harmonic transition-state theory on rev-vdW-DF2 run on conversion of adsorbed N2H4 to 2 NH2 adsorbates on acac/Mo(321) at a surface ligand density of 1.8 nm⁻², 1.67 nm² cell, acac: acetylacetonate (remark: this method missed its lab check on clean surfaces' barriers; the layer has a lower arrangement that the search missed; any barrier to entering the layer is left out) finished: decadic logarithm of the reactive sticking coefficient at 300 °C in the absence of blocking by the layer = 0.0
harmonic transition-state theory on rev-vdW-DF2 run on Ir(acac)(CO)2* → Ir(CO)2* + acac* step on Ir(211) with 7.7 NH per 100 Å² preadsorbed, 1.82 nm² cell, acac: acetylacetonate (remark: this method missed its lab check on clean surfaces' barriers; may be too fast, as any rise to the separated fragments isn't counted) finished: decadic logarithm of the reactive sticking coefficient at 300 °C in the absence of blocking by the layer = 0.0
harmonic transition-state theory on r²SCAN+rVV10//rev-vdW-DF2 run on MoBr4(ads) → MoBr3(ads) + Br(ads) on Si-terminated tetragonal MoSi2(112), CH3-precovered at 6.5 nm⁻², 1.24 nm² cell (remark: the same calculation in rev-vdW-DF2 missed its lab check on clean surfaces' barriers; the layer has a lower arrangement that the search missed; the surface itself rearranges; the layer rearranges into a higher form than its reference, and a lower one may exist; may include a further rebuilding of the surface; may be too fast, as any rise to the separated fragments isn't counted) finished: decadic logarithm of the reactive sticking coefficient at 300 °C in the absence of blocking by the layer = -14.7
harmonic transition-state theory on RPBE//rev-vdW-DF2 run on elementary step SiH2Cl2* → Cl* + SiH2Cl* on an Si-terminated MnP-type RhSi(011) slab (lattice setting b < a < c) carrying 12.6 preadsorbed Si per nm², 1.58 nm² cell (remark: the search may have missed a lower arrangement of the layer) finished: log10 of the fraction of gas-phase collisions with the surface that lead to reaction at 300 °C = -12.5
harmonic transition-state theory on optB88-vdW//rev-vdW-DF2 run on decomposition of adsorbed WOF4 to adsorbed WOF3 and adsorbed F on silicon-terminated tetragonal WSi2(112) with 14.5 extra silicon atoms preadsorbed per square nanometer, 1.24 nm² cell (remark: the same calculation in rev-vdW-DF2 missed its lab check on clean surfaces' barriers; the search may have missed a lower arrangement of the layer; may be too fast, as any rise to the separated fragments isn't counted) finished: log10 of the fraction of gas-phase collisions with the surface that lead to reaction at 300 °C = -0.2
harmonic transition-state theory on RPBE//rev-vdW-DF2 run on reaction Ru(cymene)(chd)* → Ru(cyclo[CH2CHCHCHCHCH])(cymene)* + H* on Ru(10-15) precovered with 5.9 CO per nm², 1.69 nm² cell, chd: 1,3-cyclohexadiene, cymene: p-cymene (remark: the barrier may be too high, as the path starts above the reactants' lowest state; any barrier to entering the layer is left out; may be too fast, as any rise to the separated fragments isn't counted) finished: decadic logarithm of the reactive sticking coefficient at 300 °C in the absence of blocking by the layer = -22.8
harmonic transition-state theory on RPBE//rev-vdW-DF2 run on the reaction Rh(hfac)(CO)2* → Rh(hfac)(CO)* + CO* on Rh(211) precovered with 5.6 NH per nm², 1.78 nm² cell, hfac: hexafluoroacetylacetonate (remark: may be too fast, as any rise to the separated fragments isn't counted) finished: decadic logarithm of the reactive sticking coefficient at 300 °C in the absence of blocking by the layer = -9.8
harmonic transition-state theory on r²SCAN+rVV10//rev-vdW-DF2 run on step SiHCl3* → SiCl3* + H* on O-precovered CsCl-type RuSi(110) (Ru/Si termination, 12.3 O nm⁻²), 0.97 nm² cell (remark: the same calculation in rev-vdW-DF2 missed its lab check on clean surfaces' barriers; the layer has a lower arrangement that the search missed; the barrier may be too high, as the path starts above the reactants' lowest state; the surface itself rearranges; counts from the reactant's rearranged layer; the top may be too high, as its layer is in a higher form than the reactant's; the search may have missed a lower arrangement of the layer; may include a further rebuilding of the surface; may be too fast, as any rise to the separated fragments isn't counted) finished: decadic logarithm of the reactive sticking coefficient at 300 °C in the absence of blocking by the layer = -12.8
harmonic transition-state theory on optB88-vdW//rev-vdW-DF2 run on N(CH3)2 ligand loss, Al(N(CH3)2)3* → Al(N(CH3)2)2* + N(CH3)2*, on the Al/Sc-terminated Al3Sc(111) surface carrying 5.4 preadsorbed I atoms per nm², 2.03 nm² cell (remark: the same calculation in rev-vdW-DF2 missed its lab check on clean surfaces' barriers; any barrier to entering the layer is left out; may be too fast, as any rise to the separated fragments isn't counted) finished: decadic logarithm of the reactive sticking coefficient at 300 °C in the absence of blocking by the layer = -5.2
harmonic transition-state theory on rev-vdW-DF2 run on the reaction SiH2Cl2* → SiH2Cl* + Cl* on Si-terminated Mo3Si(110) precovered with 17.7 Mo per nm², 1.35 nm² cell (remark: this method missed its lab check on clean surfaces' barriers; may be too fast, as any rise to the separated fragments isn't counted; a reactant or product has no intact minimum; further bonds break past the saddle) finished: log10 of the fraction of gas-phase collisions with the surface that lead to reaction at 300 °C = 0.0
harmonic transition-state theory on rev-vdW-DF2 run on surface reaction of Cu(1-dimethylamino-2-propoxide)2*, Cu(dmap)2* → Cu(CH3N(CH3)CH2C(CH3)O)(dmap)* + H*, on Al-terminated θ-CuAl2(001) with 5.5 C2H5 per nm² already adsorbed, 1.83 nm² cell, dmap: 1-dimethylamino-2-propoxide (remark: this method missed its lab check on clean surfaces' barriers; the surface itself rearranges; the layer rearranges into a higher form than its reference, and a lower one may exist; may be too fast, as any rise to the separated fragments isn't counted) finished: decadic logarithm of the reactive sticking coefficient at 300 °C in the absence of blocking by the layer = -17.3
harmonic transition-state theory on RPBE//rev-vdW-DF2 run on reaction AlH3(N(CH3)3)* → AlH2(N(CH3)3)* + H* on Al-terminated γ-TiAl(110) precovered with 8.8 CH3 per nm², 1.37 nm² cell (remark: the surface itself rearranges; counts from the reactant's rearranged layer; the search may have missed a lower arrangement of the layer; may include a further rebuilding of the surface; the layer is metastable; may be too fast, as any rise to the separated fragments isn't counted) finished: decadic logarithm of the reactive sticking coefficient at 300 °C in the absence of blocking by the layer = -12.9